| formula | system | method | remark | m_spin(coated FM slab) − m_spin(uncoated FM slab) [μB per molecule] |
|---|---|---|---|---|
| bare Co(0001) | ordered monolayer of the phosphonic acid C4H11O3P (R-PO(OH)2 → RPO3* + H2, R = butyl), 3.17 molecules per nm², 1 per cell | optB88-vdW on rev-vdW-DF2 geometries | not checked against measurements; uncertain by about 0.2 μB | 0.2 |